DFT results

In7AlSb8 (space group P1) was studied in optB86b-vdW, where its calculated energy separation between the highest filled and lowest empty states equals 0.000 eV.

Within optB86b-vdW, rhombohedral antimony telluride is found to have a calculated energy separation between the highest filled and lowest empty states of 0.112 eV.

Within r²SCAN, a Cd dopant on a Sb site in LaAuSb (space group P6<sub>3</sub>/mmc, No. 194) (site fraction 1/12) is found to have a calculated energy separation between the highest filled and lowest empty states of 0.000 eV.

La<sub>3</sub>Y<sub>6</sub>In<sub>9</sub>Bi<sub>2</sub>Te<sub>16</sub> (space group P1, No. 1) (two widely spaced dopants) was studied in GGA-PBEsol, where its calculated energy separation between the highest filled and lowest empty states equals 0.000 eV.

B substituting for Si in Cs2CoSiO4 (space group Cmc21) (1 in 4) was studied in HISS, where its calculated energy separation between the highest filled and lowest empty states equals 3.526 eV, its total spin magnetic moment of the cell equals 13 Bohr magnetons and its largest atomic spin magnetic moment equals 3.022 Bohr magnetons.

A neutral Mo vacancy in W2MoSe2Te4 (space group P3m1) (36-atom cell) was studied in LDA, where its calculated energy separation between the highest filled and lowest empty states equals 0.000 eV.

Within HISS+SOC, a neutral Mg interstitial in Mg<sub>2</sub>Pb<sub>5</sub>Se<sub>7</sub> (space group P-1, No. 2) (cell size N<sub>atoms</sub> = 28) is found to have a calculated energy separation between the highest filled and lowest empty states of 0.000 eV.

A Se dopant on a Te site in Ag<sub>2</sub>ZnSnS<sub>3</sub>Te (space group P1, No. 1) (site fraction 1/4) was studied in LDA, where its calculated energy separation between the highest filled and lowest empty states equals 0.000 eV.